r2SCAN+rVV10 predicts that ThIrSb in F-43m, #216 has an energy separation between the two highest valence bands of 0.00 eV. r²SCAN predicts that Ca3ZnO4 in P4/mmm, #123 has an energy separation between the two highest valence bands of 0.02 eV. r²SCAN gives YGaO3 in R-3c, #167 an energy separation between the two highest valence bands of 0.04 eV. r2SCAN+rVV10 predicts that K2AlBr5 in I4mm, #107 has an energy separation between the two highest valence bands of 0.08 eV. r2SCAN+rVV10 gives Cs2RbAlSb2 in Ibam, #72 an energy separation between the two highest valence bands of 0.20 eV. r²SCAN gives Na3Sb3O6(AsO4)2 in P21/c, #14 an energy separation between the two highest valence bands of 0.00 eV. r2SCAN+rVV10 gives SrAsS3 in P21/c an energy separation between the two highest valence bands of 0.00 eV. r²SCAN predicts that Ba4ZnTiTa2O12 in P4/mmm, #123 has an energy separation between the two highest valence bands of 0.07 eV. r2SCAN+rVV10 predicts that LiBiSnCl6 in P-31c, #163 has an energy separation between the two highest valence bands of 0.29 eV. r²SCAN gives Li2TiN2 in P-3m1, #164 an energy separation between the two highest valence bands of 0.00 eV. r²SCAN gives CeTi2O6 in C2/c an energy separation between the two highest valence bands of 0.01 eV. r2SCAN+rVV10 predicts that NH4MgPO4·6H2O in Pmn21 has an energy separation between the two highest valence bands of 0.00 eV. r2SCAN+rVV10 gives BaPa2S6 in P-31m, #162 an energy separation between the two highest valence bands of 0.33 eV. r2SCAN+rVV10 predicts that Ga2ZrCl6 in P21/c has an energy separation between the two highest valence bands of 0.00 eV. r²SCAN predicts that In2SiF6 in P-3m1, #164 has an energy separation between the two highest valence bands of 0.16 eV. r2SCAN+rVV10 predicts that LiGaThCl6 in P-31c, #163 has an energy separation between the two highest valence bands of 0.44 eV. r²SCAN gives K2PbP2O7 in P-1 an energy separation between the two highest valence bands of 0.02 eV. r²SCAN predicts that GeB4O7 in Pmn21, #31 has an energy separation between the two highest valence bands of 0.11 eV. r²SCAN predicts that Ca2Bi2O2Se3 in C2/m has an energy separation between the two highest valence bands of 1.31 eV. r2SCAN+rVV10 predicts that RaPb3Se4 in Cmmm, #65 has an energy separation between the two highest valence bands of 0.56 eV. r2SCAN+rVV10 predicts that KScSiSe4 in P21/m has an energy separation between the two highest valence bands of 0.33 eV. r2SCAN+rVV10 gives Cs2TiTeSe2 in Cmcm, #63 an energy separation between the two highest valence bands of 0.04 eV. r²SCAN predicts that Ba3B6O11F2 in P21, #4 has an energy separation between the two highest valence bands of 0.00 eV. r2SCAN+rVV10 predicts that Sr2MgAsP in Cmc21, #36 has an energy separation between the two highest valence bands of 0.04 eV.